With a fit to the RPA's screening (on r2SCAN's bands), we obtain for zinc succinate [C2/c] an inverse screening radius of 1.39 Å⁻¹.
Calculations on BaSc₂Te₄ [Pnma] with a fit to the RPA's screening (on r2SCAN's bands) yield an inverse screening radius of 1.19 Å⁻¹.
Calculations on scandium fluoride [Pm-3m] with a fit to the RPA's screening (on r2SCAN's bands) yield an inverse screening radius of 1.34 Å⁻¹.
Calculations on beta-zinc oxalate with a fit to the RPA's screening (on r2SCAN's bands) yield an inverse screening radius of 1.47 Å⁻¹.